DFT results

Crystal; Space group; System; Theory; Theoretical electronic band gap [eV]
ordered TiGe0.25Si1.75; No. 5; +1% [001] uniaxial strain; LDA; 0.0